Simulation summary

PET-OMat-S (machine-learned potential) predicts that Ge substituting for Al (site 2 of 2) in D022 TiAl3 [I4/mmm] (1 in 27) has a substitutional energy of 0.12 eV.
PBEsol predicts that Ge-site Al (site 5 of 5) in Ge$_5$Si$_7$ [No. 1] (1 in 10) (remark: doubtful: it includes the strain energy of another functional's geometry) has a substitutional energy of 0.82 eV.
PBE+D3(BJ) gives Se-site As (site 2 of 3) in SnSSe [No. 156] (1 in 12) a substitutional energy of 1.46 eV.
LDA predicts that Cl substituting for O (next to 2 Ti) in Pb2ZrTiO6 [Pmm2] (1 in 24) (remark: doubtful: it includes the strain energy of another functional's geometry) has a substitutional energy of 3.00 eV.
PET-MAD-S 1.6 (machine-learned potential) predicts that Ga-site Sn (site 1 of 3) in ordered TiGa$_{0.75}$Al$_{0.25}$ [No. 47] (1 in 12) has a substitutional energy of 0.63 eV.
PBE predicts that Bi-site Ge in half-Heusler MgCuBi (1 in 8) (remark: doubtful) has a substitutional energy of 0.13 eV.
PBEsol gives Te-site Se (next to 2 Bi and 1 Sb) in a sheet of BiSbTe$_3$ (1 in 12) a substitutional energy of -0.21 eV.
MACE-MPA-0 (machine-learned potential) predicts that Cs-site K in CsOs$_2$O$_6$ [No. 141] (1 in 4) has a substitutional energy of 0.18 eV.
PBEsol gives Ta-site W in anti-CdI2-type Ta$_2$C (1 in 18) a substitutional energy of 0.75 eV.
optB88-vdW predicts that In-site Pb in ordered In$_{0.5}$Ga$_{0.5}$Te [No. 166] (1 in 7) (remark: doubtful: it includes the strain energy of another functional's geometry) has a substitutional energy of 0.12 eV.
PBEsol predicts that S substituting for N (next to 3 Ge and 1 Si) in Ge3Si3N8 [R-3m] (1 in 16) (remark: doubtful: it includes the strain energy of another functional's geometry) has a substitutional energy of 3.73 eV.
PBEsol predicts that Mg-site Cd in MgW [No. 65] (under -1% of biaxial strain in the (010) plane, 1 in 18) has a substitutional energy of 0.01 eV.
PET-MAD-S 1.6 (machine-learned potential) predicts that Al substituting for Ga in InGaAs2 [P3m1] (under -1.5% of biaxial strain in the (0001) plane, 1 in 9) has a substitutional energy of -0.35 eV.
PET-MAD-S 1.6 (machine-learned potential) predicts that Mo substituting for Zr in Hf3ZrN4 [Pm-3m] (1 in 4) has a substitutional energy of 3.09 eV.
PBE+D3(BJ) gives As substituting for S in Ga4Se3S [P3m1] (1 in 4) a substitutional energy of 1.59 eV.
PBEsol gives Hg substituting for K in perovskite KMgF3 [Pm-3m] (1 in 7) a substitutional energy of 4.78 eV.
r2SCAN predicts that S-site As (next to 3 Hf) in ordered Hf$_{0.5}$Ti$_{0.5}$SSe [No. 156] (1 in 8) (remark: doubtful: it includes the strain energy of another functional's geometry) has a substitutional energy of 2.72 eV.
PBE gives In-site Sn in delafossite CuInO$_2$ (1 in 7) a substitutional energy of 0.48 eV.
rev-vdW-DF2 gives W substituting for Nb in HfNbCN [R3m] (1 in 7) (remark: doubtful: it includes the strain energy of another functional's geometry) a substitutional energy of 1.75 eV.
MACE-MPA-0 (machine-learned potential) gives C-site Cl (site 2 of 2) in Zr$_2$CN [No. 164] (1 in 9) a substitutional energy of 0.31 eV.
MACE-MPA-0 (machine-learned potential) predicts that Pd substituting for Ni (site 2 of 3) in Ni3Cu3Al2 [P-4m2] (1 in 12) has a substitutional energy of -0.22 eV.
PBE+D3(BJ) predicts that C-site N (site 1 of 5) in SiC [No. 156] (1 in 20) (remark: doubtful: it includes the strain energy of another functional's geometry) has a substitutional energy of -0.54 eV.
r2SCAN predicts that Al-site Si (site 1 of 3) in ordered In$_{0.25}$Al$_{0.75}$N [No. 156] (1 in 12) has a substitutional energy of 1.87 eV.
PBE gives W-site Nb in ordered W$_{0.5}$Mo$_{0.5}$O$_3$ [No. 99] (1 in 4) a substitutional energy of -0.09 eV.
revPBE predicts that As substituting for Sn in SnGe3 [Fmm2] (1 in 8) (remark: doubtful: it includes the strain energy of another functional's geometry) has a substitutional energy of 0.22 eV.
r2SCAN predicts that Si-site Ga in LaPt$_3$Si [No. 25] (1 in 6) has a substitutional energy of 0.65 eV.
r2SCAN predicts that B-site O in AlB2-type ZrB$_2$ (1 in 16) has a substitutional energy of 1.44 eV.
PBEsol predicts that a Mo substitutional in W [No. 229] (1 in 32) has a substitutional energy of -0.02 eV.
PBEsol gives Br substituting for S in Hf2SSe3 [P3m1] (1 in 4) (remark: doubtful: it includes the strain energy of another functional's geometry) a substitutional energy of 0.31 eV.
r2SCAN gives Si-site Sn in ThCr2Si2-type YIr$_2$Si$_2$ (1 in 10) a substitutional energy of 2.00 eV.
PBE predicts that Ba-site Y in BaPt$_2$S$_3$ [No. 92] (1 in 4) has a substitutional energy of 1.59 eV.
SevenNet-0 (machine-learned potential) predicts that N-site O in BN [No. 42] (under +0.75% of biaxial strain in the (010) plane, 1 in 12) (remark: doubtful: it includes the strain energy of another functional's geometry) has a substitutional energy of -0.33 eV.